4H-silicon carbide (P63mc), complex of a substitutional magnesium impurity at the silicon site and a substitutional magnesium impurity at the silicon site (MgSi–MgSi), 4H phase, S = 5/2 center at the Si h site and Si k site, net charge +1 e, local symmetry close to Cs by r2SCAN on HSE06 geometries -> net spin on all the C atoms 4.62 electrons, net spin on all the Mg atoms 0.26 electrons, net spin on all the Si atoms 0.12 electrons